Simulation summary

a Fd-3m Ge(110)/Pnnm FeSe2(101) stack was studied in r2SCAN+rVV10, where its interface dipole equals -0.01 eV.

Within r2SCAN+rVV10, 1L-SnS2/1L-Bi2Se3 is found to have an interface dipole of 0.001 eV.

a Fm-3m ScSe(100)/Cm B4C(010) stack was studied in r2SCAN+rVV10, where its interface dipole equals -1.94 eV.

Within r2SCAN+rVV10, a Pm-3m TmMg(100)/Fd-3m MgAl2O4(100) stack is found to have an interface dipole of -0.58 eV.

1L-GeBi2Te4/1L-PtS2 was studied in r2SCAN+rVV10, where its interface dipole equals -0.201 eV.

Within r2SCAN+rVV10, a P4/nmm SnO(001)/Fm-3m PbSe(100) stack is found to have an interface dipole of -0.11 eV.

Within r2SCAN+rVV10, an I-42d MgGeP2(001)/R3m BaTiO3(11-20) stack is found to have an interface dipole of 1.41 eV.

Within r2SCAN+rVV10, an I-42d CdSnP2(101)/I-42d AgGaSe2(101) stack is found to have an interface dipole of -0.29 eV.

Within r2SCAN+rVV10, an I4/mmm WSi2(001)/I-42d SiO2(110) stack is found to have an interface dipole of -0.50 eV.

Within r2SCAN+rVV10, a P63mc MoN(10-10)/P-4m2 AlGaAs2(001) [zincblende (100)] stack is found to have an interface dipole of 0.36 eV.

Within r2SCAN+rVV10, I4/mmm Bi2O2Se(103) on Ibam SiSe2(110) is found to have an interface dipole of 0.12 eV.

Within r2SCAN+rVV10, an I41/amd Sn(100)/Cmc21 Si2N2O(100) stack is found to have an interface dipole of -1.04 eV.

I41md TaP(001) on R-3c Ga2O3(01-12) was studied in r2SCAN+rVV10, where its interface dipole equals 0.38 eV.

Within r2SCAN+rVV10, a P4/mmm Sr2Nb5O9(001)/Pn-3m SiC2N4(100) stack is found to have an interface dipole of -2.04 eV.

Within r2SCAN+rVV10, a Pm-3m ScRh3(111)/P3221 SiO2(10-10) stack is found to have an interface dipole of -0.49 eV.

Within r2SCAN+rVV10, 1L-WSi2N4/1L-Bi2Se3 (remark: unreliable, as it has next to no gap) is found to have an interface dipole of -0.152 eV.